- amorphous HfO2 surface with an OH density of 6.7 nm⁻², reaction InCp → In* + C5H5* (InCp = (cyclopentadienyl)indium), 1.19 nm² cell: r2SCAN+rVV10 (remark: this method missed its lab check on barriers; one patch of a glass that a learned potential made) activation barrier relative to the adsorbed state 0.66 eV, saddle-point energy relative to the isolated reactants -0.20 eV
- clean TiN(100) surface, reaction 2 PC6H6O3* → PC6H6O2* + PC6H5O3* + HO* at a full inhibitor layer of phenylphosphonic acid (bound by PhPO3H2 → PC6H6O3* + ½ H2; 4.5 per nm²), 1.78 nm² cell: rev-vdW-DF2//r2SCAN+rVV10 (remark: r2SCAN+rVV10 missed its lab check on layers' densities and losses; a higher saddle may lie on the way; other bonds change too) activation barrier 1.77 eV